Computed values

[DFT-r2SCAN] InAlO3 (#160), (11-20) surface, 8.1 Å thick layer: CBM depth below vacuum = 4.60 eV
[DFT-PBEsol] CsRbPtCl6 (#216), (110) surface, 3.7 Å thick layer: CBM depth below vacuum = 4.26 eV
[rSCAN] aluminum nitride (AlN), (10-10) surface, 5.4 Å thick layer: CBM depth below vacuum = 3.01 eV; vs lab value: AlN (P63mc): electron affinity 1.9 eV
[DFT (LDA)] antimony(III) telluride (Sb2Te3) (#166), 2D slab, 3-layer stack: CBM depth below vacuum = 4.40 eV
[DFT (LDA)] Ge4Si3C (#8), (010) surface, 9.4 Å thick layer: CBM depth below vacuum = 4.67 eV
[DFT-HSE06] In2GaAsSb2 (#44), (010) surface, 20.2 Å thick layer: CBM depth below vacuum = 4.54 eV
[DFT-PBE] InGaPAs (R3m), (11-20) surface, 8.1 Å film: CBM depth below vacuum = 3.88 eV
[DFT-r2SCAN] InGaMgO4 (R3m), (11-20) surface, 5.0 Å film: CBM depth below vacuum = 3.91 eV
[PBEsol+D3(BJ)] CaLaAlO4 (#107), (100) surface, 9.3 Å thick layer: CBM depth below vacuum = 1.68 eV
[DFT-PBEsol] GaAl2P3, (010) surface slab, approx. thickness: 12 Å, orientation: {110} (parent cubic basis): CBM depth below vacuum = 4.39 eV
[DFT-PBEsol] wurtzite GaSb (P63mc), (11-20) surface, 8.6 Å film: CBM depth below vacuum = 3.90 eV; vs lab value: GaSb (F-43m): electron affinity 4.06 eV (approximate value)
[BLYP] hafnium germanate (HfGeO4) (#65), (100) surface, 6.6 Å thick layer: CBM depth below vacuum = 6.29 eV